r2SCAN run on orthorhombic CaZrO3 in Pnma, Cd substituting for Zr, 1 in 8 finished: net magnetic moment of the simulation cell (spin only) = 2 Bohr magnetons, largest local magnetic moment (spin contribution) = 0.260 Bohr magnetons
r2SCAN+D3(BJ) run on BiSbSeTe2 in Cm, Sn substituting for Bi (next to 3 Se and 3 Te), 1 in 6 (remark: doubtful: the moment doesn't fit the electron count, so bands are partly filled on this k-mesh) finished: net magnetic moment of the simulation cell (spin only) = 0.780 Bohr magnetons, largest local magnetic moment (spin contribution) = 0.116 Bohr magnetons
LDA run on CdGa4O7 in C2/c, Ni at the Ga position (site 2 of 2), site fraction 1/8 finished: net magnetic moment of the simulation cell (spin only) = 3.001 Bohr magnetons, largest local magnetic moment (spin contribution) = 1.799 Bohr magnetons
WC run on CuPN2 in I-42d, Bi substituting for Cu, 1 in 8 finished: net magnetic moment of the simulation cell (spin only) = 0.000 Bohr magnetons, largest local magnetic moment (spin contribution) = 0.000 Bohr magnetons
PBEsol run on MgGa2HfO6 in R3, neutral Mg-on-Ga antisite (site 1 of 2), 40-atom cell finished: net magnetic moment of the simulation cell (spin only) = 0.999 Bohr magnetons, largest local magnetic moment (spin contribution) = 0.094 Bohr magnetons
PBEsol run on ordered Cd0.5Hg0.5C2N2Se2 in P1, Bi at the Se position, site fraction 1/8 (remark: doubtful: the cell isn't fully relaxed) finished: net magnetic moment of the simulation cell (spin only) = 1 Bohr magnetons, largest local magnetic moment (spin contribution) = 0.183 Bohr magnetons
LDA run on Na2Al2SSe3 in C2, Sn substituting for Al, 1 in 8 (remark: doubtful) finished: net magnetic moment of the simulation cell (spin only) = 0.335 Bohr magnetons, largest local magnetic moment (spin contribution) = 0.070 Bohr magnetons
r2SCAN+rVV10 run on CaY2ZrO6 in R3, Cd at the Y position (site 2 of 2), site fraction 1/8 finished: net magnetic moment of the simulation cell (spin only) = 1 Bohr magnetons, largest local magnetic moment (spin contribution) = 0.195 Bohr magnetons
PBEsol run on K2FeC4O4 in Fddd, Re at the Fe position, site fraction 1/4 finished: net magnetic moment of the simulation cell (spin only) = 0.996 Bohr magnetons, largest local magnetic moment (spin contribution) = 0.043 Bohr magnetons
r2SCAN run on KTlTe2 in I4/mcm, As at the Te position, site fraction 1/16 finished: net magnetic moment of the simulation cell (spin only) = 1 Bohr magnetons, largest local magnetic moment (spin contribution) = 0.517 Bohr magnetons
PBEsol run on FrCdCl3 in Pm-3m, neutral Cd vacancy, 40-atom cell (remark: doubtful: the moment doesn't fit the electron count, so bands are partly filled on this k-mesh) finished: net magnetic moment of the simulation cell (spin only) = 0.746 Bohr magnetons, largest local magnetic moment (spin contribution) = 0.053 Bohr magnetons
HSE06 run on FrRbSb3 in Fmmm, Si at the Sb position (site 1 of 2), site fraction 1/18 (remark: doubtful) finished: net magnetic moment of the simulation cell (spin only) = 1 Bohr magnetons
LDA run on SrSnS3 in R-3, Sb substituting for Sn, 1 in 6 (remark: doubtful: the moment doesn't fit the electron count, so bands are partly filled on this k-mesh) finished: net magnetic moment of the simulation cell (spin only) = 0.793 Bohr magnetons, largest local magnetic moment (spin contribution) = 0.106 Bohr magnetons
mTASK run on dolomite-type BaB2SnO6, Bi at the Sn position, site fraction 1/4 finished: net magnetic moment of the simulation cell (spin only) = 1 Bohr magnetons, largest local magnetic moment (spin contribution) = 0.196 Bohr magnetons
PBEsol run on CsMg4Bi3 in P4/mmm, neutral Bi monovacancy (4-fold site), 32 atoms/cell finished: net magnetic moment of the simulation cell (spin only) = 1 Bohr magnetons, largest local magnetic moment (spin contribution) = 0.075 Bohr magnetons
PBEsol run on AgBC4N4 in P-43m, Cl substituting for C, 1 in 12 finished: net magnetic moment of the simulation cell (spin only) = 1 Bohr magnetons, largest local magnetic moment (spin contribution) = 0.564 Bohr magnetons